## Fe2P2O7 [C2/m]
r2SCAN results
mean distance from Fe to its 6 nearest neighbours: 2.143 Å